First-principles data

vdW-DF-C09 run on CaLa2P (space group R-3m), (11-20) surface, 6.0 Å film finished: work function = 2.03 eV
r²SCAN run on AgAl₃ (space group No. 129), (001) surface, 15.8-Å-thick slab finished: work function = 4.75 eV
LDA run on Mg₂Ga₂Al₃ (space group No. 12), (110) surface, 11.2-Å-thick slab finished: work function = 3.84 eV
HSE run on BaIr₂BAs (space group No. 107), (100) surface, 9.9-Å-thick slab finished: work function = 3.69 eV
HSE run on RuFeIrSi (space group No. 216), (110) surface, 8.3-Å-thick slab finished: work function = 4.77 eV
LDA run on TaIr₅ (space group No. 65), (010) surface, 17.4-Å-thick slab finished: work function = 4.67 eV
GGA-PBEsol run on Sc₄HfN₅ (space group No. 71), (010) surface, 4.5-Å-thick slab finished: work function = 1.96 eV
r²SCAN+D3(BJ)-ATM run on Y3AgZn2 (space group P4/mmm), (101) surface, 6.7 Å film finished: work function = 3.40 eV